DFT results

Task: estimate the r2SCAN on HSE06 geometries result for a Si vacancy (V_Si) in zinc-blende SiGe (an ordered alloy, charge -2, spin 1, about C3v symmetry) (remark: the ground state is unsure).
Answer: net spin magnetization summed over all Ge sites 1.27 electrons and net spin magnetization summed over all Si sites 0.73 electrons

Q: What does HSE give for a Ge-vacancy complex (Ge_Si–V_Si) in diamond cubic Si (Fd-3m) (charge -1, spin 3/2, about C3v symmetry) (remark: the ground state is unsure)?
A: The net spin magnetization summed over all Ge sites is 0.30 electrons and the net spin magnetization summed over all Si sites is 2.70 electrons.